DFT results

According to r2SCAN+rVV10, Bi_5 on Ru(0001) with 1 ML of H in fcc hollows (lowest flat-lying form) has a shortest Bi-Bi distance in the cluster of 3.09 angstrom, a distance to the nearest surface H atom of 2.29 angstrom, a cluster net charge from Bader analysis of 1.34 e, a total Hirshfeld spin moment of the cluster of 0.0 Bohr magnetons and an adhesion energy relative to the free cluster frozen in its supported geometry (positive = bound) of 7.30 eV.
According to HSE06 on r2SCAN geometries, an O atom (bonded to 4 Zn; 3.39 Å from the defect) at an O vacancy holding one H (charge +1; as H on metal; the missing O was bonded to 1 Ga and 2 Zn; nearest metals Ga at 1.7 Å, Zn at 1.9 Å, Zn at 2.1 Å, Ga at 3.2 Å and Zn at 3.2 Å) in amorphous oxide of Ga and Zn in the atomic ratio 1:5 (remark: such values missed their lab check; a learned potential made the glass; the sign means little, as η is near 1) has a ¹⁷O quadrupolar coupling constant C_Q of -2.58 MHz.